{"compound": "gas-phase dissociation HfCl(OMe)2⁺ → HfCl(OMe)⁺ + OCH3", "method": "ωB97M-V//ωB97X-D3(BJ)", "remark": "not checked against measurements", "dissociation energy at 0 K [eV]": 5.37}
{"compound": "the gas-phase reaction Ru(PF3)5 → Ru(PF3)4 + PF3", "method": "a collision-limit estimate on r2SCAN-D4//PBE0-D3(BJ) with Lindemann falloff", "remark": "not checked against measurements", "log10 of an upper bound on the rate constant in s⁻¹ (300 °C, in 100 Pa of N2)": 2.9}
{"compound": "gas-phase dissociation BMe2(NEtMe) → BMe(NEtMe) + CH3", "method": "B2GP-PLYP-D3(BJ)//ωB97X-D3(BJ)", "remark": "not checked against measurements", "bond dissociation energy at 0 K [eV]": 4.24}
{"compound": "cubic Sr3Ir4Sn4 intermetallic", "space_group": "I-43m", "system": "r2SCAN structure", "method": "HSE06 + Boltzmann transport with a constant mean free path", "remark": "the same calculation in r2SCAN missed its lab check; the mean Hall coefficient's sign depends on the scattering that is assumed", "ordinary weak-field Hall coefficient at 295 K (negative if electron-like) [×10⁻¹⁰ m³/C]": -1.15}
{"compound": "the reaction Ta(HN(CH3)2)(N(CH3)2)3(NH)* → Ta(N(CH3)2)3(NH)* + HN(CH3)2* on N-terminated ε-TaN(10-11)", "method": "harmonic transition-state theory on r2SCAN+rVV10//rev-vdW-DF2", "remark": "the same calculation in rev-vdW-DF2 missed its lab check on barriers", "log10 of the forward rate constant in s⁻¹ (200 °C)": 9.2, "log10 of the forward rate constant in s⁻¹ (300 °C)": 9.9, "log10 of the forward rate constant in s⁻¹ (400 °C)": 10.3, "log10 of the backward rate constant in s⁻¹ (300 °C, per site at unit coverages)": -11.9}
{"compound": "flat (110) face of RhAl in the CsCl structure, with no adatoms or overlayer", "system": "primitive surface cell", "method": "DFT-r2SCAN", "relaxation of the top interlayer spacing (negative if it contracts) [%]": -0.1}
{"compound": "(Y, Al) co-substituted perovskite SrTiO3 (3 Y on Sr sites and 3 Al on Ti sites per 8 formula units)", "system": "one quasi-random cell, stress-free, space group P1, pseudocubic axes a ≤ b ≤ c, single domain at 0 K and fixed strain", "method": "r2SCAN+rVV10 with PBEsol's Born charges and ε∞", "remark": "this method missed its lab check; the cell is polar, so this may be a frozen ferroelectric's response; omits the quantum motion that keeps real SrTiO3 non-polar", "permittivity between fields of ±1 MV/cm (along a)": 80.7, "polarization induced by 1 MV/cm (along a, in the stiffer sense) [μC/cm²]": 6.52, "energy density stored at 1 MV/cm (along a, in the stiffer sense) [J/cm³]": 2.92, "polarization induced by 1 MV/cm (along a, in the softer sense) [μC/cm²]": 7.58, "energy density stored at 1 MV/cm (along a, in the softer sense) [J/cm³]": 3.45}
{"compound": "Si dangling bond (backed by three O) with added F near the interface of SiO2 on Si(001) (model 3)", "system": "3.6 Å into the amorphous SiO2 from interface 2", "method": "DFT-r2SCAN", "remark": "one site in one model; the site was built around H, so may be tight; a lower structure may be missing; not checked against measurements", "passivation reaction energy (negative if exothermic) exchanging atoms with F2 molecules (Fermi level at mid-gap of Si) [eV]": -6.18, "passivation reaction energy (negative if exothermic) from HF, releasing 1/2 H2 (Fermi level at mid-gap of Si) [eV]": -3.36}
{"compound": "WF6 on the (110) surface of tungsten", "method": "r2SCAN+rVV10//rev-vdW-DF2", "remark": "the same calculation in rev-vdW-DF2 missed its lab check on binding energies; an adsorbed state has a lower form, perhaps behind a barrier; some starts fell apart, so it may be short-lived", "harmonic free energy of adsorption at 10 Pa (200 °C) [eV]": -0.48, "harmonic free energy of adsorption at 10 Pa (300 °C) [eV]": -0.26, "harmonic free energy of adsorption at 10 Pa (400 °C) [eV]": -0.03}
{"compound": "gaseous OsBr4", "system": "name: osmium tetrabromide", "method": "B2GP-PLYP-D3(BJ)//ωB97X-D3(BJ)", "remark": "a ground state's spin is unsure", "electronic energy of the quintet relative to the singlet [eV]": 0.20, "electronic energy of the triplet relative to the singlet [eV]": 0.32}
{"compound": "the gas-phase dissociative ionization e⁻ + Fe(C2H4)(CO)3 → Fe(C2H4)(CO)2 + CO⁺ + 2 e⁻", "method": "PBE0-D3(BJ)//ωB97X-D3(BJ)", "remark": "not checked against measurements; a ground state's spin is unsure", "thermochemical threshold energy at 0 K [eV]": 15.15}
{"compound": "freestanding (101)-oriented tetragonal HfO2 (P42/nmc) thin film with a thickness of 5 cation layers", "system": "indexed on a 3.6 × 3.6 × 5.2 Å cell, bare", "method": "r2SCAN+rVV10", "remark": "not checked against measurements; it may have no barrier to the lower form; only metastable; the k-mesh can miss a band edge", "ionisation energy (mean of both faces) [eV]": 7.16, "electron affinity (mean of both faces) [eV]": 2.39, "theoretical band gap (counting any surface states) [eV]": 4.77}
{"compound": "dissociative electron capture by gaseous AsOBr2 to give AsOBr⁻ and atomic bromine", "method": "CCSD(T)//ωB97X-D3(BJ)", "remark": "not checked against measurements", "thermochemical threshold energy at 0 K [eV]": -1.08}
{"compound": "product complex of the gas-phase protolysis RuCp2 + HI → RuCpI + CpH", "system": "singlet", "method": "ωB97X-D3(BJ)", "entropy at 298 K and 1 bar relative to the separated reactants [J/(mol K)]": -133.3, "total Hirshfeld charge on the first reactant's atoms [e]": 0.27}
{"compound": "gas-phase dissociative electron attachment e⁻ + GaMe(O2CH) → GaMe + O2CH⁻", "method": "r2SCAN-D4//ωB97X-D3(BJ)", "remark": "not checked against measurements", "thermochemical threshold energy at 0 K [eV]": -0.08}
{"compound": "low-density a-InGaZnO4 (ρ = 5.53 g/cm³)", "system": "Zn atom (with a share of the trapped electrons; neighbours O at 1.94, 2.04 and 2.42 Å; nearest metal Ga at 2.49 Å; 1.68 Å from the defect) at an O vacancy (charge 0; the missing O was bonded to 1 Ga and 2 Zn; nearest metals Zn at 1.7 Å, Ga at 1.9 Å, Zn at 2.5 Å, Zn at 3.3 Å and Ga at 3.8 Å)", "method": "DFT-r2SCAN", "remark": "not checked against measurements; a learned potential made the glass; it may ionize in a larger cell; with the core hole its sign may differ", "initial-state Zn 1s binding-energy shift (relative to its element's mean in the defect-free film) [eV]": 0.36, "initial-state Zn 1s binding-energy shift (relative to the same atom without the defect) [eV]": 0.28}
{"compound": "CHCCHCCHCO on the (0001) surface of ruthenium", "method": "r2SCAN+rVV10//rev-vdW-DF2", "remark": "the same calculation in rev-vdW-DF2 missed its lab check", "formation energy (against CH4(g), H2O(g) and H2(g)) [eV]": 6.05}
{"compound": "tetragonal (P42/nmc) Hf0.5Zr0.5O2 with Y on 6.25% of the cation sites and compensating vacancies on 1.56% of the O sites", "system": "clamped to the polar phase's (001) plane at +3% biaxial strain, in its own lowest orientation, one quasi-random Hf15Zr15Y2O63 cell", "method": "r2SCAN+rVV10", "remark": "the tetragonal cell is distorted, and is tetragonal only on average", "volume per cation site [Å³]": 35.64, "mean in-plane stress (positive if tensile) [GPa]": 6.2}
{"compound": "(0001) surface of β-Si3N4 terminated by NH2 (6.0 nm⁻²) and NH (6.0 nm⁻²)", "system": "etch step (*N)2(*NH)ZrF + H2O(g) → (*N)2ZrF(OH)···*NH2 (H2O adding across the Zr-N back bond (to *NH); Zr in place of the reacting Si atom; the site also has a dative bond to *NH), 1.50 nm² cell", "method": "r2SCAN+rVV10", "remark": "charges from the smooth valence density", "Bader charge of the reacting Zr atom at the transition state [e]": 2.54, "Bader charge of the reacting N atom at the transition state [e]": -1.79, "Bader charge of the reacting O atom at the transition state [e]": -1.33, "Bader charge of the reacting H atom at the transition state [e]": 0.59}
{"compound": "solid Zn(C10H20N3S2)2 (C10H20N3S2 has SMILES CCN(CC)C(=S)N=C([S-])N(CC)CC)", "system": "molecular crystal, space group P21/c, 4 formula units per primitive cell", "method": "r2SCAN-D4//rev-vdW-DF2", "remark": "the same calculation in rev-vdW-DF2 missed its lab check on differences between like compounds", "static sublimation energy (no vibrations) [kJ/mol]": 182.1, "sublimation enthalpy at 298 K (estimated as the static energy minus 2RT) [kJ/mol]": 177.1, "D4 dispersion part of the static sublimation energy [kJ/mol]": 110.9}
{"compound": "amorphous SiO2 (OH/Si = 1/6, modeled as Si36O75H6)", "system": "one Ar atom, at one cell's lowest site, centred 3.01 Å from the nearest atom of the undisturbed glass, closest contact Ar to O 3.11 Å", "method": "rev-vdW-DF2 on r2SCAN+rVV10 geometries", "remark": "not checked against measurements; the glass is a bond-switching model", "solution energy (from the free gas, negative if bound) [eV]": -0.19}
{"compound": "Ni3Mg2Si Laves phase", "method": "DFT-PBEsol", "remark": "not checked against measurements", "electron-phonon coupling constant λ": 0.144, "transport electron-phonon coupling constant λ_tr (along a)": 0.157, "transport electron-phonon coupling constant λ_tr (along c)": 0.164, "logarithmic average phonon energy ω_log [meV]": 23.0}
{"compound": "the first transition state in the aqueous cleavage of the Si-N bond of Si(NH2)3-NHSi(CH3)3 (a cluster model of SiCN) by F⁻", "system": "3 further explicit waters, etchant at 1 mol/L, associative path; at this point: Si-F forms", "method": "ωB97M-V/SMD//B3LYP-D4", "Si-N Wiberg bond order (bond to the leaving group)": 0.78, "intrinsic atomic orbital charge on the central Si [e]": 1.72, "intrinsic atomic orbital charge on the leaving N [e]": -1.17, "Si-F Wiberg bond order (forming bond)": 0.18}
{"compound": "HCl adsorbed on GaAs(100)-(2×2), ending in As-S pairs", "system": "coverage 0.78 per nm², intact", "method": "HSE06-D3//r2SCAN+rVV10", "remark": "not checked against measurements", "adsorption energy (negative if bound) [eV]": -0.41}